First-principles data

compound & case & theory & remark & result \\
\hline
hydroxylated wurtzite ZnO(0001), with 5.6 bridging OH per nm² & ordered monolayer of the aminosilane C14H16F17NSi (O-H* + R-SiMe2(NMe2) → O-SiMe2R* + HNMe2, R = 1H,1H,2H,2H-perfluorodecyl), 2.77 molecules per nm², 1 per cell & rev-vdW-DF2 & not checked against measurements; the polar slab has an unscreened field & reaction energy per molecule (from the uncoated surface and the gas, negative if favourable) -1.51 eV; reaction energy per area (from the uncoated surface and the gas, negative if favourable) -4.2 eV/nm² \\
bare tetragonal SrTiO3(001), SrO-ended & ordered monolayer of the alcohol C4H10O (R-OH → RO* + H*, R = butyl, H* on a surface anion), areal density 4.95 nm⁻², 3-molecule supercell & optB88-vdW on rev-vdW-DF2 geometries & not checked against measurements & reaction energy per molecule (from the uncoated surface and the gas, negative if favourable) -1.66 eV \\
adsorbate-free Ag(111) surface & ordered monolayer of the phosphonic acid C6H6F9O3P (R-PO(OH)2 → RPO3H* + ½ H2, R = 1H,1H,2H,2H-perfluorohexyl), areal density 2.78 nm⁻², 1-molecule supercell & BEEF-vdW on rev-vdW-DF2 geometries & not checked against measurements & reaction energy per molecule (from the uncoated surface and the gas, negative if favourable) -1.23 eV; work function of the uncoated surface 4.65 eV \\
bare β-Mo$_2$N(001) & ordered monolayer of the carboxylic acid C13H26O2 (R-COOH → RCOO* + ½ H2, R = dodecyl), areal density 3.69 nm⁻², 2-molecule supercell & rev-vdW-DF2 & not checked against measurements; r2SCAN+rVV10's magnetism here may be an artefact; the uncoated surface has a lower, rebuilt form & reaction energy per molecule (from the uncoated surface and the gas, negative if favourable) -3.25 eV; reaction energy per area (from the uncoated surface and the gas, negative if favourable) -12.0 eV/nm² \\